Simulation summary

reaction Ru(tmm)* + O* → Ru* + CH2C(CH2)CH2O* on Ru(10-11), tmm: trimethylenemethane by rev-vdW-DF2 (remark: the saddle is only one stage's, and another may be higher; DFT didn't follow the whole path) => d(Ru–C) at the transition state for the bond being cleaved 2.09 angstrom, C-O bond length in the transition state (forming bond) 1.96 angstrom, magnitude of the imaginary vibrational wavenumber at the saddle point, slab kept rigid 411 1/cm, total net Bader charge of the adsorbed species in the TS geometry -0.86 e, ΔE_ZPE‡ for the forward reaction -0.02 eV